DFT results

Calculations on a Ga atom (bonded to 4 O; 2.86 Å from the defect) at interstitial H (charge +1; as a hydroxyl; nearest metals Ga at 2.5 Å, Ga at 2.6 Å, In at 2.6 Å, Ga at 2.9 Å and Zn at 3.1 Å) in InGaZnO4 in the amorphous state with LAK on r2SCAN geometries (remark: such values missed their lab check; a learned potential made the glass) yield a ⁷¹Ga QCC (C_Q) of -10.7 MHz.

With r2SCAN+rVV10, we obtain for the band of the torsion of CH3 bonded to N (one mode per cell) at the reacting site after the step N-H* + Hf(NEtMe)4 → N-Hf(NEtMe)3* + HNEtMe on α-cristobalite SiO2(101) surface with 4.9 NH2/nm² (cell area 1.6 nm²) (remark: such values missed their lab check in r2SCAN+rVV10; one of several forms of this termination; the product may have lower forms) a harmonic wavenumber of 304 cm⁻¹ and a harmonic wavenumber ν̃ of the deuterated analogue (D instead of H) of 251 cm⁻¹.

Calculations on a Cl atom (in C3H7Cl2Si; bonded to Si; accepting an H bond from O; one of 2 alike) of the adsorbed product of the step O-H* + Si(nPr)Cl3 → O-Si(nPr)Cl2* + HCl on hydroxyl-terminated α-Al2O3(0001) at a bridging OH coverage of 15.3 nm⁻² (adsorbate coverage of 0.73 per nm²) with PBEsol ΔSCF on r2SCAN+rVV10 geometries (remark: not checked against measurements; the product may have lower forms) yield a core-level Cl 2p3/2 binding-energy shift (relative to Cl bonded to Si in gaseous Si(nPr)Cl3) of -2.21 eV.

With hybrid DFT (HSE06), we obtain for Ti on Si's site in Si2N2O (Cmc21) (charge -2, spin 1, about C1 symmetry, nucleus: Si with 1 O at 1.64 Å and 3 N at 1.65 to 1.75 Å, 3.07 Å from the atom with the most spin) (remark: this charge is never the stable one; the ground state is unsure; the isotropic part lacks core polarization) a smallest-magnitude principal value of the ²⁹Si hyperfine tensor of -22.6 MHz, an intermediate-magnitude principal value of the ²⁹Si hyperfine tensor of -23.1 MHz and a ²⁹Si HF tensor principal value A_ii (largest in magnitude) of -25.3 MHz.

With HSE06 ΔSCF on r2SCAN+rVV10 geometries, we obtain for an O atom (bonded to Mo; accepting an H bond from N; one of 2 alike) of intact adsorbed MoO2Cl2 on AlN(0001) with three NH2 and one NH3 per four outermost Al atoms, one on each (adsorbate coverage of 1.00 per nm²) (remark: not checked against measurements; the slab has an unscreened polarization field; less sure, as electrons probably drifted into a level that the hole pulls down) an O 1s core-electron binding energy shift (ΔCEBE) relative to O bound to Mo in an isolated MoO2Cl2 molecule of -3.09 eV.

Calculations on a Ga atom (bonded to 4 O; 2.93 Å from the defect) at interstitial H (charge -1; as a hydroxyl; nearest metals Zn at 2.5 Å, In at 2.7 Å, Ga at 2.7 Å, Ga at 2.9 Å and Ga at 3.0 Å) in amorphous In-Ga-Zn oxide (In:Ga:Zn = 2:1:2) with LAK on r2SCAN geometries (remark: such values missed their lab check; a learned potential made the glass; it may ionize in a larger cell; metals trap two of the electrons, and in HSE06 such forms are almost never as stable as charge +1; includes a lasting rearrangement of the glass) yield a ⁷¹Ga QCC (C_Q) of 26.7 MHz.

With DFT (r2SCAN), we obtain for an H atom (of a hydroxyl; nearest O at 0.988 and 1.71 Å; its O has In at 2.17 Å (which has 6 O), In at 2.24 Å (6 O), In at 2.28 Å (6 O)) at interstitial H (charge +1; as a hydroxyl; nearest metals In at 2.3 Å, Ga at 2.6 Å, In at 2.6 Å, In at 2.7 Å and Ga at 2.9 Å) in amorphous mixed oxide of indium, gallium and zinc in the atomic proportions 2:2:1 (remark: such values missed their lab check, which had only other elements; a learned potential made the glass) an electric quadrupole coupling constant C_Q of the ²H nucleus of 0.223 MHz and an EFG tensor asymmetry of 0.04.

With rev-vdW-DF2, we obtain for the elementary step NHNH* → 2NH* on the Rh(111) surface (remark: not checked against measurements) a reaction energy for separately adsorbed reactants and products of -1.73 eV.

With RPBE//rev-vdW-DF2, we obtain for the reaction (Cp)* → cyclo[CCHCHCHCH]* + H* on N/Ti-terminated TiN(100) (remark: not checked against measurements) a reaction energy for separately adsorbed reactants and products of 1.68 eV.

With DFT-PBEsol, we obtain for the band of the bend of GeH bonded to B, Ge and two Si (2 modes per cell) at the reacting site after the step BH3(g) + H* → BH2* + H2(g) (at a surface Ge atom next to Ge) on Si(001)(2×1)-H (cell area 2.4 nm²) (remark: the product may have lower forms) a harmonic freq. (intensity-weighted avg.) of 521 cm⁻¹.

With r2SCAN+rVV10 on rescaled rev-vdW-DF2 geometries, we obtain for C in place of one W atom 1.2 Å below the Si-terminated tetragonal WSi2(112) surface (C relaxes off the site) (remark: the same calculation in rev-vdW-DF2 missed its lab check on pure metals; a host atom moved far off its site; metastable, as a structure with a displaced host atom lies lower) a substitution energy of C for W (C referenced to gas-phase CH4 minus 2 H2, W to solid W) of 5.07 eV.

With rev-vdW-DF2, we obtain for CH3CH2I(a) → CH3CHI(a) + H(a) on the Ir(111) facet (remark: a reactant or product has no intact minimum) a C-H bond length in the transition state (breaking bond) of 1.29 Å, an absolute value of the transition-state imaginary frequency, frozen slab of 352 cm⁻¹, a Bader charge on the adsorbate in the transition state (net) of 0.25 e and a ZPE correction to the forward barrier of -0.10 eV.